Calculated properties

r2SCAN gives an O vacancy with added H near the interface of orthorhombic Hf₀.₅Zr₀.₅O₂(100) on amorphous SiO₂ (5.9 Å beyond interface 1, inside orthorhombic Hf₀.₅Zr₀.₅O₂) (remark: one site in one model; not checked against measurements) a binding energy (positive if bound) relative to interstitial H 6.2 Å into the orthorhombic Hf0.5Zr0.5O2 (Fermi level at mid-gap of orthorhombic Hf0.5Zr0.5O2) of 1.11 eV and a binding energy (positive if bound) relative to interstitial H 6.2 Å into the orthorhombic Hf0.5Zr0.5O2 (Fermi level at the CBM of orthorhombic Hf0.5Zr0.5O2) of 0.46 eV.